We ran transition-state theory on r2SCAN+rVV10 on the reaction [C8H17S]* + HfCl4 → Cl* + [C8H17S]HfCl3* at a full inhibitor layer of 1-octanethiol (bound by OctSH → C8H17S* + ½ H2; 6.1 per nm²), less one molecule per cell, on pristine W(110) (1.48 nm² cell, gas at 10 Pa) (remark: not checked against measurements; from a constrained structure, not a true saddle; the top may be a constrained point on the way into the layer; with estimated vibrations) and found that its log10 of the first-order pre-exponential factor for reaction of the adsorbed species in s⁻¹ at 250 °C is 12.1 and its log k (base 10, k in s⁻¹) for the surface reaction from the adsorbed state at 250 °C is -2.4.